DFT results

| formula | system | method | result |
|---|---|---|---|
| gaseous [ZnCl(OAc)]2 | - | PBE0-D3(BJ) | shortest Zn-Cl bond length (center to ligand) 2.282 Å; longest zinc-chlorine distance from centre to ligand 2.286 Å; Zn-O bond distance, center to ligand 2.013 Å; intrinsic atomic orbital charge on the central Zn 1.42 e; Bader partial charge on the Zn centre 1.26 e; distance between the two central atoms 3.059 Å |
| gaseous ZnCl2(PMe3)⁺ | doublet, in loosely held pieces, cation of: dichloro(trimethylphosphine)zinc | ωB97X-D3(BJ) | shortest Zn–Cl interatomic distance 2.066 Å; Zn–P interatomic distance 5.880 Å |